First-principles data

With DFT-r2SCAN, we obtain for neutral antisite cobalt on the nickel sublattice (Co$_{\mathrm{Ni}}$) (next to 8 Al, 2 Co and 4 Rh) in Rh$_3$CoNi$_3$Al$_7$ [P1, triclinic] (28-atom supercell) a density of states within about 0.4 eV of the Fermi level of 0.453 states/eV per atom.
Calculations on Ir$_4$BiSb$_3$Se$_4$ [R3, rhombohedral] with BLYP yield a hole mass (harmonic mean over directions) of 0.408 m_e.
Calculations on a (110) film of Cr4Al (about 9 Å thick ({310} on the underlying cubic axes), with Mo for the outermost Cr) with DFT-PBEsol yield a work function of 3.72 eV.
With DFT-HSE06, we obtain for Sn substituting for Sb (next to 2 Al and 2 Ga) in Ga2AlSb3 [Cmc21] (1 in 24) a theoretical widest gap near the Fermi level of 0.891 eV and a theoretical gap between filled and empty levels of 0.000 eV.
Calculations on HfZr$_2$SnO$_8$ [P$\bar{4}$2m, tetragonal] with DFT-PBEsol (remark: doubtful: two programs disagree under PBEsol) yield a hole mass (harmonic mean over directions) of 2.902 m_e.
With DFT (LDA), we obtain for a zirconium atom occupying a bismuth lattice site (Zr$_{\mathrm{Bi}}$) (site 1 of 3) in Sc$_2$Bi$_3$SbTe$_9$ [Cm, monoclinic] (with 11.1% zirconium) a net spin moment of the cell of 0.992 μB and a largest spin moment on one atom of 0.476 μB.
Calculations on LaAlPbGe [P3m1, trigonal] with PBEsol+SOC (remark: doubtful: it includes the strain energy of another functional's geometry) yield a formation energy of -0.32 eV/atom.
With DFT-PBEsol, we obtain for Si substituting for Al in Ag7Al [Fm-3m] (1 in 4) (remark: doubtful) a substitution energy of 0.88 eV.
With DFT-HSE06, we obtain for Ag substituting for Pt in PtPdSn4 [P4/mmm] (1 in 4) a substitution energy of 2.01 eV.
Calculations on SrRhZn(100) [P4/nmm, tetragonal] (thickness t = 9.0 Å) with HSE03 (remark: doubtful: it includes the strain energy of another functional's geometry) yield a surface energy of 0.84 J/m2.
Calculations on a neutral missing silicon atom (v$_{\mathrm{Si}}$) in YRh$_4$Si$_2$ [P4$_2$/mnm, tetragonal] (28-atom supercell) with DFT-PBEsol yield a density of states within about 0.4 eV of the Fermi level of 0.740 states/eV per atom.
With DFT-HSE06, we obtain for Cu substituting for Zn (site 3 of 3) in Zn3Mo2O9 [P21/m] (1 in 6) (remark: doubtful) a theoretical widest gap near the Fermi level of 3.439 eV.
Calculations on a neutral missing antimony atom (v$_{\mathrm{Sb}}$) (site 2 of 2) in BaSb [P$\bar{6}$2m, hexagonal] (barium-rich, 36 atoms/cell) with r²SCAN+D3(BJ)-ATM (remark: doubtful: it includes the strain energy of another functional's geometry) yield a formation energy of -0.64 eV.
Calculations on a germanium atom occupying a carbon lattice site (Ge$_{\mathrm{C}}$) in Si$_5$C [P$\bar{3}$m1, trigonal] (1 out of 6) with revTPSS yield a density of states within about 0.4 eV of the Fermi level of 0.095 states/eV per atom.
Calculations on a nitrogen atom occupying an oxygen lattice site (N$_{\mathrm{O}}$) (next to 2 W) in IrWO$_5$ [Amm2, orthorhombic] (with 5% nitrogen) with r²SCAN+D3(BJ) yield a density of states within about 0.4 eV of the Fermi level of 0.241 states/eV per atom.
Calculations on Ir substituting for Co (site 3 of 3) in CoPd [P3m1] (16.7% Ir) with DFT-PBEsol yield a density of states within about 0.4 eV of the Fermi level of 1.126 states/eV per atom, a spin polarisation near the Fermi level of -46.01 %, a net spin moment of the cell of 11.4 μB and a largest spin moment on one atom of 1.995 μB.